[DFT-PBE] γ′-AlCu3, (001) face, 9.0 Å slab: mean distance to the nearest neighbour = 2.556 Å, distance between the film's outermost nuclei = 7.351 Å, shortest distance between two atoms = 2.543 Å
[DFT-PBEsol] ZnCdO2 (R3m), (11-20) face, 8.4 Å slab: mean distance to the nearest neighbour = 1.968 Å, distance between the film's outermost nuclei = 7.121 Å, shortest distance between two atoms = 1.853 Å
[DFT-PBE] delafossite InCuO2 (R-3m), (11-20) face, 6.7 Å slab: mean distance to the nearest neighbour = 1.914 Å, distance between the film's outermost nuclei = 5.096 Å, shortest distance between two atoms = 1.831 Å
[DFT-PBE] A-type Lu2O3 (P-3m1), (0001) surface, 17.3 Å film: mean distance to the nearest neighbour = 2.221 Å, distance between the film's outermost nuclei = 15.72 Å, shortest distance between two atoms = 2.143 Å
[DFT-PBEsol] AlGa2As3 (P3m1), (11-20) face, 6.0 Å slab: mean distance to the nearest neighbour = 2.454 Å, distance between the film's outermost nuclei = 4.511 Å, shortest distance between two atoms = 2.438 Å
[DFT (LDA)] InScN2 (Pmmn), (010) face, 6.8 Å slab: mean distance to the nearest neighbour = 2.215 Å, distance between the film's outermost nuclei = 4.557 Å, shortest distance between two atoms = 2.163 Å
[DFT-r2SCAN] InAl2Se2S, sheet: mean distance to the nearest neighbour = 2.414 Å, height between the outermost atoms = 5.238 Å, lattice constant a = 3.786 Å, lattice constant b = 19.69 Å, mean distance from Al to its 4 nearest neighbours = 2.459 Å
[DFT-PBEsol] SnInAg2 (P21/m), (010) face, 9.8 Å slab: mean distance to the nearest neighbour = 2.865 Å, distance between the film's outermost nuclei = 7.839 Å, shortest distance between two atoms = 2.815 Å
[DFT-PBEsol] Al (Fm-3m), (110) surface, 8.5 Å film: mean distance to the nearest neighbour = 2.770 Å, distance between the film's outermost nuclei = 6.909 Å, shortest distance between two atoms = 2.764 Å
[DFT-PBE] CoCu (C2/m), (100) surface, 4.1 Å film: mean distance to the nearest neighbour = 2.412 Å, distance between the film's outermost nuclei = 2.160 Å, shortest distance between two atoms = 2.326 Å
[DFT-PBE] AgCo (P-6m2), (11-20) face, 6.8 Å slab: mean distance to the nearest neighbour = 2.487 Å, distance between the film's outermost nuclei = 5.840 Å, shortest distance between two atoms = 2.229 Å
[PBE+D3(BJ)] HfZrS6 (Pm), sheet, 1 layer: mean distance to the nearest neighbour = 2.344 Å, height between the outermost atoms = 5.891 Å, lattice constant a = 3.593 Å, lattice constant b = 5.076 Å